Calculated properties

Task: estimate the r2SCAN result for the 99Ru Mössbauer spectrum of Ni2RuPd in P4/mmm.
Answer: isomer shift against Ru metal (Ru) 0.04 mm/s, quadrupole coupling (Ru) -0.03 mm/s, field gradient Vzz (Ru) -0.40 ×10²¹ V/m² and field gradient's asymmetry (Ru) 0.00

Q: What does r2SCAN give for the 99Ru Mössbauer spectrum of NbVMoRu in F-43m?
A: The isomer shift against Ru metal (Ru) is 0.10 mm/s and the quadrupole coupling (Ru) is 0.00 mm/s.

Q: What does r2SCAN give for the 99Ru Mössbauer spectrum of Ca6O8Ru in No. 225?
A: The isomer shift against Ru metal (Ru) is -0.34 mm/s, the quadrupole coupling (Ru) is 1.32 mm/s, the field gradient Vzz (Ru) is 17.1 ×10²¹ V/m² and the field gradient's asymmetry (Ru) is 0.00.

Q: What does r2SCAN give for the 99Ru Mössbauer spectrum of Ir6RuW in No. 123?
A: The isomer shift against Ru metal (Ru) is -0.25 mm/s, the quadrupole coupling (Ru) is 0.10 mm/s, the field gradient Vzz (Ru) is 1.30 ×10²¹ V/m² and the field gradient's asymmetry (Ru) is 0.00.

Task: estimate the r2SCAN result for the 99Ru Mössbauer spectrum of Rh2Ru in No. 139.
Answer: isomer shift against Ru metal (Ru) -0.01 mm/s, quadrupole coupling (Ru) -0.08 mm/s, field gradient Vzz (Ru) -1.04 ×10²¹ V/m² and field gradient's asymmetry (Ru) 0.00

Task: estimate the r2SCAN result for the 99Ru Mössbauer spectrum of MoRu2Zn in No. 225.
Answer: isomer shift against Ru metal (Ru) -0.26 mm/s and quadrupole coupling (Ru) 0.00 mm/s

Task: estimate the r2SCAN result for the 99Ru Mössbauer spectrum of Ge2La6Ru in No. 189.
Answer: isomer shift against Ru metal (Ru) 0.08 mm/s, quadrupole coupling (Ru) 0.14 mm/s, field gradient Vzz (Ru) 1.79 ×10²¹ V/m² and field gradient's asymmetry (Ru) 0.00

Task: estimate the r2SCAN result for the 99Ru Mössbauer spectrum of CeRuH4 in Cmcm.
Answer: isomer shift against Ru metal (Ru) -0.33 mm/s

Task: estimate the r2SCAN result for the 99Ru Mössbauer spectrum of O6RhRuSn in No. 102.
Answer: isomer shift against Ru metal (Ru) -0.15 mm/s, quadrupole coupling (Ru) 1.28 mm/s, field gradient Vzz (Ru) 16.5 ×10²¹ V/m² and field gradient's asymmetry (Ru) 0.13

Task: estimate the r2SCAN result for the 99Ru Mössbauer spectrum of Cr2MnRu in No. 99.
Answer: isomer shift against Ru metal (Ru) -0.09 mm/s, quadrupole coupling (Ru) -0.29 mm/s, field gradient Vzz (Ru) -3.77 ×10²¹ V/m² and field gradient's asymmetry (Ru) 0.00

Q: What does r2SCAN give for the 99Ru Mössbauer spectrum of NiRuSb6 in C2/m?
A: The isomer shift against Ru metal (Ru) is -0.45 mm/s, the quadrupole coupling (Ru) is -0.19 mm/s, the field gradient Vzz (Ru) is -2.41 ×10²¹ V/m² and the field gradient's asymmetry (Ru) is 0.06.